| Crystal | Symmetry | System | Functional | Remark | Result |
|---|---|---|---|---|---|
| GaAl2NP2 | P3m1, No. 156 | -0.5% (0001) biaxial strain | HSE06 | doubtful: the cell may not be fully relaxed | calculated smallest direct gap 0.832 eV |
| CuZr2N | R3m, No. 160 | - | PBEsol | - | bulk modulus 151 GPa |
| AlZrCN | R3m, No. 160 | - | PBEsol | - | lowest optical phonon at the zone centre (negative if imaginary) 166.6 cm⁻¹ |
| TiAu2Al | P6_3/mmc, No. 194 | - | PET-OMat-S (machine-learned potential) | without LO-TO splitting | highest zone-center phonon frequency 291 cm⁻¹ |
| W6GeSi2 | P-62m, No. 189 | cell parameters taken from Ti6GeSi2 | PBEsol | - | density of states within about 0.2 eV of the Fermi level 0.645 states/eV per atom |
| La2RuAgC | P4/mmm, No. 123 | - | PBEsol+SOC | doubtful: it includes the strain energy of another functional's geometry | formation energy -0.2 eV per atom |
| ScGaAlN3 | P3m1, No. 156 | - | vdW-DF-C09 | - | volume 10 Å³ per atom |
| CoNiHg2 | P4/mmm, No. 123 | - | TM | not the ground state | calculated band gap 0.0 eV |
| ordered Cd0.75Zn0.25S0.5Te0.5 | P3m1, No. 156 | at 6 GPa | PBEsol | without LO-TO splitting | highest zone-center phonon frequency 341 cm⁻¹ |
| YNbN2 | P6_3/mmc, No. 194 | - | HSE06 | - | lowest optical phonon at the zone centre (negative if imaginary) 119.1 cm⁻¹ |
| RbPbI3 | I4/mcm, No. 140 | cell parameters taken from CsPbI3 | DD-r2SCANH | - | calculated band gap 2.9 eV |
| Y2FeZnC | P4/mmm, No. 123 | +3.6% uniaxial deformation along [110], cell otherwise fixed | PBEsol | - | density of states within about 0.2 eV of the Fermi level 0.440 states/eV per atom; energy relative to the unstrained cell 11.21 meV/atom; uniaxial stress, positive in tension 5.573 GPa |